With r2SCAN meta-GGA, we obtain for a (001)-oriented Cu2CdSiS4 surface (#121) an E_surf of 0.39 J/m^2.

Calculations on the (211) surface of Pb2PtO6 (P42/mnm) with r2SCAN meta-GGA yield an E_surf of 1.13 J/m^2.